First-principles data

DFT (r2SCAN) run on Sc4Pd3Zn intermetallic [P4/mmm] finished: first-neighbor distance r(Sc–Pd) = 2.85 Å, first-neighbor distance r(Sc–Zn) = 2.88 Å
DFT (r2SCAN) run on Sc6WO12 [R-3] finished: first-neighbor distance r(W–O) = 1.92 Å, first-neighbor distance r(Sc–O) = 2.04 Å
DFT (r2SCAN) run on Ce2Ni3AuSn4 intermetallic [P-4m2] finished: first-neighbor distance r(Ni–Sn) = 2.48 Å, first-neighbor distance r(Au–Sn) = 2.68 Å, first-neighbor distance r(Ce–Sn) = 3.36 Å
r²SCAN+rVV10 run on wurtzite MgTe [P63mc] finished: first-neighbor distance r(Mg–Te) = 2.79 Å